Computed values

[rev-vdW-DF2] Zr in place of one Ta atom 0.8 Å below the Si-terminated TaSi2(10-12) surface: height of Zr above the clean surface's top atoms = -0.56 Å, displacement of Zr from the lattice site = 0.23 Å, distance from Zr to the nearest Si = 2.66 Å, distance from Zr to the nearest Ta = 3.26 Å, Bader charge of Zr = 1.25 e, largest displacement of a host atom = 0.16 Å